| Crystal | Space group | Theory | Mean Bader basin volume (Hf) [Å³] | Mean Bader basin volume (Nb) [Å³] | Mean Bader basin volume (Sn) [Å³] |
|---|---|---|---|---|---|
| HfNbSn | I4mm | r2SCAN meta-GGA | 16.9 | 20.2 | 24.1 |